DFT results

compound, space group, case, experimental value, method, computed band gap [eV]
LaBiSc2O6, P-3m1, -, -, vdW-DF2, 1.55
α-Ga2O3, -, at a pressure of 1.5 GPa, "Ga2O3 (α, corundum, R-3c) at ambient pressure: band gap 5.1 eV", HSE06@PBE, 4.53